Calculated properties

* a-SiO₂ (4.1 OH/nm²), C atom (in C3H9HfNO; bonded to 2 H, N and C) of the adsorbed product of the step (O)2Hf(NEtMe)2* + H2O → (O)2Hf(NEtMe)(OH)* + HNEtMe (earlier: Hf(NEtMe)4 binds at O-H and loses NEtMe as HNEtMe, then the grafted group loses NEtMe as HNEtMe to another O-H), coverage 0.69 × 10¹⁴ cm⁻²: PBEsol ΔSCF on r²SCAN+rVV10 geometries (remark: not checked against measurements; one small patch, and a learned potential made the glass; the surface is metastable, as it has a lower form; the product may have lower forms) core-level C 1s binding-energy shift (relative to C bonded to 2 H, N and C in gaseous Hf(NEtMe)4) 0.03 eV
* fluorinated m-HfO₂(-111) at a coverage of 18.3 F atoms nm⁻², C atom (bonded to 3 H and C) of intact adsorbed EtOH, coverage 0.76 × 10¹⁴ cm⁻²: r²SCAN ΔSCF on r²SCAN+rVV10 geometries (remark: not checked against measurements; the surface is metastable, as it has a lower form; a bond of the surface opens) core-level C 1s binding-energy shift (relative to C bonded to 3 H and C in gaseous EtOH) 0.33 eV, initial-state part of the C 1s shift (relative to C bonded to 3 H and C in gaseous EtOH) 1.40 eV, final-state (screening) part of the C 1s shift (relative to C bonded to 3 H and C in gaseous EtOH) -1.07 eV